Relaxed structures from a DFT study of Ni on Ga's site at the As core of the 30° Shockley partial in GaAs (F-43m)

They can include metastable forms and reference structures, such as a clean host or a free molecule. Learned potentials proposed many of the starting structures, and made any amorphous part.

The defect in the dipole's cell (As288Ga287Ni, charge -3), relaxed in r2SCAN:
576
Lattice="21.4436 -19.6645 0.9696 20.3312 19.6645 -0.8532 0 0 16.0337" pbc="T T T"
As 12.49 9.405 -0.359
Ga 28.724 10.243 -0.287
As 17.189 6.13 -0.183
As 24.15 6.125 -0.152
Ga 19.507 6.941 -0.151
Ga 26.456 6.946 -0.206
As 19.486 9.393 -0.163
As 26.428 9.394 -0.209
Ga 14.822 10.213 -0.233
Ga 21.803 10.212 -0.157
As 14.854 12.676 -0.206
As 21.909 2.853 -0.071
Ga 17.241 3.676 -0.118
Ga 24.213 3.674 -0.098
As 21.808 12.661 -0.121
Ga 17.187 13.488 -0.131
Ga 24.119 13.493 -0.146
As 24.151 15.933 -0.075
Ga 15.185 0.403 0.046
Ga 22.017 0.401 0.045
As 17.254 15.943 -0.047
Ga 19.591 16.778 -0.018
As 12.949 -0.454 0.124
Ga 26.858 -2.856 0.237
Ga 12.961 -2.907 0.275
As 29.294 -6.934 0.402
As 31.642 -3.581 0.394
Ga 10.727 -6.271 0.461
Ga 31.622 -6.065 0.495
As 10.738 -3.875 0.472
As 8.393 -6.996 0.6
Ga 6.105 -2.823 0.715
Ga 34.001 -2.805 0.861
As 6.242 -0.403 1.014
Ga 3.998 0.391 0.967
As 41.229 -0.425 1.1
Ga 38.945 0.408 1.16
As 4.263 2.854 1.226
As 34.163 -0.363 1.279
Ga 6.654 3.608 1.393
As 6.649 6.109 1.388
Ga 34.494 3.749 1.504
As 34.53 6.191 1.534
Ga 8.976 6.925 1.569
Ga 11.325 10.256 1.619
As 11.402 2.786 1.708
As 32.192 2.998 1.674
As 13.68 6.125 1.723
Ga 29.91 7.005 1.671
As 29.892 9.441 1.692
Ga 13.697 3.659 1.796
Ga 27.678 3.684 1.849
As 27.622 6.139 1.79
Ga 16.001 6.94 1.804
As 15.997 9.4 1.785
As 22.962 9.392 1.843
Ga 18.32 10.214 1.838
Ga 25.272 10.219 1.804
As 25.271 12.662 1.836
As 9.429 -0.507 1.911
As 18.425 2.856 1.91
As 25.38 2.859 1.91
Ga 20.734 3.671 1.92
As 20.676 6.124 1.862
Ga 22.988 6.942 1.853
As 18.34 12.669 1.875
Ga 20.662 13.492 1.894
As 23.215 -0.418 2.047
As 30.042 -0.404 1.953
Ga 25.515 0.406 2.008
As 20.718 15.944 1.977
Ga 23.041 16.786 1.959
As 16.267 -0.415 2.109
Ga 11.674 0.331 2.052
Ga 18.56 0.406 2.067
As 18.74 -16.791 2.21
Ga 21.062 -15.97 2.181
As 21.041 -3.686 2.189
Ga 16.392 -2.867 2.213
Ga 23.351 -2.869 2.192
As 21.119 -13.509 2.255
Ga 16.505 -12.67 2.312
Ga 23.447 -12.699 2.272
As 16.506 -10.22 2.333
As 23.458 -10.235 2.294
Ga 18.816 -9.408 2.291
Ga 25.783 -9.417 2.338
As 18.79 -6.954 2.272
As 25.768 -6.956 2.309
Ga 14.148 -6.147 2.347
Ga 21.102 -6.14 2.258
As 14.103 -3.698 2.298
As 28.05 -3.675 2.284
Ga 30.372 -2.818 2.32
Ga 28.093 -6.133 2.379
Ga 9.54 -2.897 2.391
Ga 32.171 0.657 2.374
As 30.45 -10.256 2.485
Ga 11.876 -9.428 2.462
As 11.857 -6.991 2.486
As 32.793 -6.929 2.535
Ga 7.237 -6.144 2.614
As 7.246 -3.723 2.67
Ga 35.134 -6.147 2.757
As 35.192 -3.689 2.842
Ni 7.548 0.387 2.754
Ga 37.551 -2.889 2.937
As 2.855 -0.423 2.975
Ga 0.581 0.408 3.034
As 37.792 -0.435 3.146
Ga 35.512 0.367 3.243
As 7.799 2.623 3.325
As 35.621 2.857 3.459
Ga 10.061 3.57 3.6
As 10.168 6.075 3.594
Ga 33.383 6.994 3.558
As 12.497 9.414 3.65
Ga 31.085 3.851 3.689
As 31.052 6.265 3.678
Ga 12.477 6.934 3.698
Ga 28.737 10.24 3.716
As 14.911 2.852 3.842
As 28.841 2.865 3.841
As 17.182 6.122 3.825
Ga 26.463 6.957 3.799
As 19.485 9.391 3.844
As 26.433 9.404 3.796
Ga 14.823 10.225 3.776
As 14.849 12.689 3.806
As 21.913 2.855 3.933
Ga 17.231 3.665 3.893
Ga 24.215 3.675 3.908
As 24.158 6.128 3.854
Ga 19.501 6.937 3.858
Ga 21.802 10.214 3.85
As 21.817 12.665 3.885
Ga 17.181 13.492 3.882
Ga 24.131 13.505 3.853
As 24.193 15.949 3.93
Ga 22.053 0.404 4.041
Ga 28.912 0.385 3.978
As 17.238 15.947 3.974
Ga 19.571 16.777 3.993
As 19.761 -0.418 4.061
As 26.626 -0.418 4.056
Ga 15.032 0.405 4.082
As 22.204 -16.79 4.177
Ga 17.588 -15.968 4.231
Ga 24.553 -15.983 4.195
As 17.573 -3.69 4.213
As 24.529 -3.69 4.22
Ga 19.872 -2.87 4.184
As 12.723 -0.436 4.179
As 17.647 -13.507 4.298
As 24.603 -13.513 4.276
Ga 19.963 -12.691 4.266
Ga 26.941 -12.694 4.338
As 19.972 -10.231 4.293
Ga 15.351 -9.408 4.348
Ga 22.291 -9.417 4.293
As 15.326 -6.962 4.335
As 22.268 -6.959 4.272
Ga 17.629 -6.141 4.278
Ga 24.588 -6.145 4.297
Ga 12.92 -2.879 4.297
Ga 26.846 -2.864 4.253
As 13.051 -10.237 4.433
As 26.954 -10.224 4.357
As 29.298 -6.929 4.41
As 31.659 -3.579 4.399
Ga 29.287 -9.407 4.462
Ga 10.665 -6.121 4.478
Ga 31.629 -6.063 4.5
As 10.62 -3.658 4.473
As 8.381 -6.984 4.595
Ga 6.167 -2.793 4.717
As 6.485 -0.357 4.657
Ga 34.042 -2.843 4.853
Ga 4.174 0.38 4.94
Ga 32.257 0.652 4.858
As 41.16 -0.424 5.127
Ga 38.877 0.411 5.202
As 4.284 2.862 5.214
Ga 6.658 3.671 5.214
As 34.379 -0.429 5.274
As 6.653 6.143 5.383
Ga 34.516 3.754 5.483
As 34.539 6.194 5.541
As 32.23 2.977 5.637
Ga 8.987 6.931 5.551
Ga 11.326 10.259 5.625
As 11.37 2.786 5.699
As 13.67 6.108 5.731
Ga 29.904 7.012 5.708
As 29.891 9.446 5.71
Ga 13.694 3.636 5.814
Ga 27.669 3.688 5.827
As 27.617 6.142 5.797
Ga 15.995 6.931 5.813
As 15.994 9.393 5.79
As 22.961 9.39 5.849
Ga 18.32 10.208 5.845
Ga 25.271 10.21 5.812
As 25.262 12.654 5.844
As 30.242 -0.347 5.947
As 18.431 2.856 5.914
As 25.373 2.858 5.919
Ga 20.74 3.671 5.926
As 20.678 6.124 5.868
Ga 22.99 6.94 5.857
As 18.343 12.664 5.879
Ga 20.665 13.49 5.895
Ga 23.042 16.787 5.942
Ga 18.583 0.405 6.04
Ga 25.479 0.405 6.046
As 20.72 15.943 5.975
As 16.297 -0.422 6.055
As 23.19 -0.421 6.074
As 18.725 -16.789 6.222
Ga 21.051 -15.967 6.188
As 21.038 -3.688 6.204
Ga 16.402 -2.873 6.206
Ga 23.348 -2.872 6.204
Ga 11.601 0.383 6.243
As 21.114 -13.507 6.263
Ga 16.512 -12.668 6.317
Ga 23.442 -12.689 6.273
As 16.508 -10.218 6.345
As 23.457 -10.227 6.301
Ga 18.818 -9.408 6.302
Ga 25.785 -9.41 6.348
As 18.789 -6.954 6.286
As 25.776 -6.947 6.317
Ga 14.158 -6.158 6.342
Ga 21.101 -6.142 6.27
As 14.114 -3.711 6.277
As 28.074 -3.656 6.289
Ga 30.4 -2.781 6.319
Ga 11.878 -9.435 6.437
As 11.862 -7 6.426
Ga 28.105 -6.119 6.386
As 30.453 -10.252 6.494
As 32.79 -6.927 6.547
Ga 7.233 -6.186 6.625
Ga 9.519 -2.995 6.598
As 7.217 -3.757 6.693
Ga 35.13 -6.144 6.777
As 35.176 -3.685 6.879
As 2.875 -0.415 6.906
Ga 7.281 0.409 6.862
Ga 37.53 -2.877 6.958
Ga 0.596 0.413 6.995
As 9.489 -0.603 7.218
As 37.709 -0.417 7.202
Ga 35.416 0.444 7.333
As 7.753 2.835 7.295
As 35.605 2.902 7.48
Ga 10.129 3.579 7.626
As 10.151 6.073 7.602
Ga 33.376 6.996 7.565
Ga 31.087 3.732 7.674
As 31.072 6.183 7.675
Ga 12.477 6.925 7.705
As 12.491 9.405 7.656
Ga 28.726 10.234 7.727
As 28.813 2.888 7.839
As 17.191 6.131 7.832
Ga 26.457 6.943 7.81
As 26.428 9.391 7.806
Ga 14.823 10.213 7.783
As 14.854 12.676 7.811
Ga 28.998 0.444 7.911
As 14.942 2.849 7.85
As 21.91 2.853 7.944
Ga 17.248 3.677 7.899
Ga 24.213 3.674 7.918
As 24.15 6.125 7.864
Ga 19.509 6.942 7.865
As 19.488 9.395 7.853
Ga 21.805 10.212 7.859
As 21.809 12.664 7.894
Ga 17.187 13.488 7.885
Ga 24.123 13.486 7.863
As 24.143 15.934 7.936
As 26.698 -0.407 8.032
As 17.252 15.943 7.972
Ga 19.587 16.777 7.997
As 12.954 -0.458 8.139
As 19.722 -0.416 8.08
Ga 15.197 0.407 8.065
Ga 22.02 0.4 8.061
As 22.207 -16.788 8.176
Ga 17.589 -15.962 8.247
Ga 24.552 -15.97 8.172
As 17.56 -3.687 8.224
As 24.54 -3.683 8.227
Ga 19.862 -2.868 8.194
As 17.647 -13.503 8.31
As 24.599 -13.507 8.277
Ga 19.963 -12.689 8.276
Ga 26.936 -12.696 8.341
As 19.976 -10.23 8.302
Ga 22.294 -9.415 8.303
As 15.314 -6.962 8.347
As 22.275 -6.957 8.28
Ga 17.619 -6.14 8.288
Ga 24.594 -6.14 8.305
Ga 12.979 -2.915 8.296
Ga 26.859 -2.856 8.254
As 13.032 -10.221 8.441
As 26.953 -10.226 8.368
Ga 15.342 -9.411 8.358
As 29.294 -6.932 8.421
As 31.641 -3.581 8.412
Ga 29.285 -9.41 8.47
Ga 10.73 -6.293 8.478
Ga 31.622 -6.065 8.513
As 10.749 -3.889 8.475
As 8.392 -7.002 8.605
Ga 6.111 -2.891 8.726
Ga 34 -2.805 8.878
As 6.152 -0.424 8.869
Ga 3.91 0.422 8.981
As 41.223 -0.425 9.117
Ga 38.939 0.409 9.18
As 4.231 2.873 9.227
As 34.16 -0.362 9.294
Ga 6.604 3.666 9.291
As 6.638 6.135 9.398
Ga 34.494 3.747 9.521
As 34.531 6.189 9.55
Ga 8.983 6.917 9.573
Ga 11.324 10.25 9.634
As 11.42 2.802 9.702
As 32.192 2.998 9.691
As 13.683 6.125 9.738
Ga 29.911 7.001 9.687
As 29.894 9.437 9.707
As 9.565 -0.616 9.751
Ga 13.73 3.663 9.815
As 27.623 6.138 9.806
Ga 16.007 6.94 9.822
As 15.997 9.4 9.801
Ga 25.274 10.21 9.82
As 18.429 2.856 9.927
As 25.38 2.859 9.926
Ga 20.738 3.671 9.937
Ga 27.678 3.684 9.866
As 20.677 6.124 9.878
Ga 22.989 6.941 9.869
As 22.962 9.392 9.859
Ga 18.322 10.213 9.855
As 18.34 12.669 9.892
As 25.268 12.656 9.85
Ga 20.663 13.489 9.91
As 30.04 -0.405 9.971
Ga 25.517 0.406 10.025
As 20.714 15.943 9.993
Ga 23.037 16.775 9.973
As 16.274 -0.417 10.125
As 23.218 -0.418 10.063
Ga 11.753 0.382 10.079
Ga 18.567 0.406 10.083
As 18.738 -16.791 10.228
Ga 21.058 -15.967 10.195
As 21.043 -3.687 10.206
Ga 16.403 -2.87 10.229
Ga 23.353 -2.869 10.209
As 21.116 -13.508 10.272
Ga 16.506 -12.672 10.328
Ga 23.442 -12.695 10.284
As 16.507 -10.222 10.35
As 23.455 -10.233 10.312
Ga 18.818 -9.409 10.308
As 18.792 -6.956 10.289
As 25.767 -6.955 10.329
Ga 21.103 -6.141 10.275
As 14.114 -3.705 10.315
As 28.05 -3.675 10.303
Ga 30.371 -2.818 10.338
Ga 25.78 -9.415 10.359
Ga 14.156 -6.156 10.363
Ga 28.093 -6.133 10.398
Ga 9.557 -2.999 10.411
Ga 32.169 0.657 10.391
As 30.448 -10.262 10.503
Ga 11.88 -9.436 10.478
As 11.863 -6.998 10.503
As 32.79 -6.934 10.553
Ga 7.242 -6.19 10.628
As 7.251 -3.753 10.681
Ga 35.132 -6.15 10.774
Ga 7.48 0.395 10.777
As 35.189 -3.692 10.86
Ga 37.547 -2.89 10.954
As 2.838 -0.427 10.996
Ga 0.558 0.411 11.055
As 37.785 -0.437 11.163
Ga 35.507 0.367 11.26
As 7.795 2.817 11.303
As 35.621 2.857 11.477
Ga 10.167 3.568 11.64
As 10.16 6.064 11.614
Ga 33.383 6.992 11.575
Ga 31.085 3.851 11.706
As 31.052 6.265 11.696
Ga 12.484 6.922 11.719
As 12.491 9.402 11.667
Ga 28.741 10.233 11.733
As 17.185 6.123 11.843
Ga 26.465 6.955 11.816
As 26.434 9.403 11.814
Ga 14.82 10.217 11.794
As 14.845 12.682 11.823
As 14.921 2.851 11.864
As 28.841 2.865 11.858
Ga 17.241 3.667 11.912
Ga 24.216 3.675 11.925
As 24.159 6.128 11.871
Ga 19.505 6.938 11.875
As 19.488 9.393 11.861
Ga 21.806 10.214 11.868
As 21.819 12.667 11.903
Ga 17.178 13.488 11.899
Ga 24.137 13.492 11.875
As 24.185 15.942 11.946
Ga 28.911 0.385 11.995
As 21.915 2.855 11.951
As 17.234 15.943 11.99
Ga 19.567 16.774 12.012
As 19.765 -0.418 12.078
As 26.625 -0.418 12.074
Ga 15.043 0.403 12.098
Ga 22.056 0.404 12.058
As 22.196 -16.789 12.196
Ga 24.538 -15.972 12.215
As 17.576 -3.692 12.231
As 24.528 -3.688 12.238
Ga 19.875 -2.87 12.201
As 12.727 -0.435 12.203
Ga 17.587 -15.967 12.25
As 17.646 -13.507 12.317
As 24.594 -13.509 12.295
Ga 19.961 -12.69 12.285
As 19.971 -10.231 12.311
Ga 22.29 -9.417 12.312
As 22.268 -6.959 12.29
Ga 17.631 -6.143 12.294
Ga 24.586 -6.142 12.316
Ga 12.93 -2.883 12.307
Ga 26.846 -2.863 12.271
Ga 26.93 -12.7 12.366
As 26.953 -10.23 12.377
Ga 15.353 -9.411 12.365
As 15.329 -6.965 12.353
As 29.297 -6.934 12.428
As 31.657 -3.582 12.417
As 13.053 -10.24 12.45
Ga 29.286 -9.413 12.482
Ga 10.674 -6.131 12.495
Ga 31.627 -6.067 12.518
As 10.631 -3.662 12.505
As 8.387 -6.991 12.618
Ga 6.179 -2.899 12.744
Ga 34.04 -2.844 12.871
As 6.428 -0.448 12.858
Ga 32.255 0.652 12.876
Ga 4.11 0.392 12.966
As 41.151 -0.427 13.147
Ga 38.87 0.411 13.218
As 4.264 2.857 13.237
As 34.377 -0.43 13.292
Ga 6.624 3.649 13.332
As 6.65 6.123 13.402
Ga 34.515 3.754 13.501
As 34.539 6.194 13.56
Ga 8.989 6.914 13.588
Ga 11.323 10.252 13.644
As 11.377 2.779 13.74
As 32.23 2.977 13.654
Ga 29.904 7.014 13.726
As 29.891 9.447 13.731
Ga 13.704 3.638 13.836
Ga 27.669 3.689 13.845
As 13.671 6.108 13.754
As 27.617 6.143 13.815
Ga 15.997 6.931 13.831
As 15.994 9.393 13.808
Ga 25.272 10.21 13.831
As 18.433 2.856 13.934
As 25.373 2.859 13.936
Ga 20.741 3.671 13.944
As 20.679 6.124 13.885
Ga 22.991 6.94 13.875
As 22.962 9.39 13.868
Ga 18.32 10.207 13.863
As 18.342 12.663 13.896
As 25.264 12.653 13.869
Ga 20.665 13.488 13.916
As 30.241 -0.348 13.964
As 20.721 15.94 13.99
Ga 23.044 16.781 13.973
As 16.299 -0.422 14.073
As 23.189 -0.42 14.092
Ga 18.584 0.405 14.054
Ga 25.478 0.406 14.064
As 18.725 -16.789 14.241
Ga 21.051 -15.967 14.215
As 21.038 -3.688 14.222
Ga 16.4 -2.873 14.222
Ga 23.347 -2.871 14.222
As 21.112 -13.507 14.283
Ga 16.511 -12.667 14.336
Ga 23.44 -12.692 14.302
As 23.457 -10.229 14.32
Ga 18.817 -9.407 14.321
As 18.788 -6.954 14.304
As 25.775 -6.947 14.333
Ga 21.1 -6.141 14.288
As 14.113 -3.708 14.295
As 28.073 -3.656 14.306
Ga 30.399 -2.781 14.336
Ga 11.568 0.357 14.269
As 16.507 -10.218 14.364
Ga 25.784 -9.411 14.369
As 11.864 -6.999 14.448
Ga 14.158 -6.156 14.356
Ga 28.104 -6.12 14.403
As 30.449 -10.265 14.511
Ga 11.878 -9.434 14.453
As 32.787 -6.933 14.563
Ga 9.521 -2.961 14.628
Ga 7.238 -6.192 14.651
As 7.229 -3.767 14.737
Ga 35.128 -6.148 14.794
As 35.175 -3.688 14.895
As 2.881 -0.426 14.94
Ga 37.529 -2.879 14.975
Ga 0.602 0.408 15.008
Ga 7.326 0.387 15.033
As 37.707 -0.418 15.22
As 9.522 -0.607 15.282
Ga 35.415 0.444 15.35
As 7.755 2.82 15.359
As 35.605 2.902 15.497
As 10.15 6.068 15.632
Ga 33.375 7 15.582
Ga 10.134 3.57 15.678
Ga 31.087 3.733 15.691
As 31.071 6.184 15.693
Ga 12.473 6.925 15.729
Ga 28.998 0.444 15.928
As 14.935 2.847 15.873
As 28.813 2.889 15.856
As 26.697 -0.407 16.049
As 19.719 -0.415 16.097
As 22.213 -16.792 16.197
Ga 24.562 -15.983 16.236
As 17.555 -3.685 16.243
As 24.539 -3.683 16.243
Ga 19.858 -2.867 16.211
Ga 17.589 -15.962 16.266
As 17.646 -13.503 16.328
As 24.603 -13.515 16.297
Ga 19.963 -12.689 16.297
As 19.975 -10.23 16.32
Ga 22.294 -9.415 16.321
As 22.274 -6.957 16.297
Ga 17.616 -6.138 16.305
Ga 24.593 -6.139 16.321
Ga 26.944 -12.711 16.383
As 26.955 -10.235 16.381
Ga 15.339 -9.407 16.375
As 15.31 -6.957 16.365
As 13.029 -10.218 16.46
Ga 29.285 -9.412 16.489
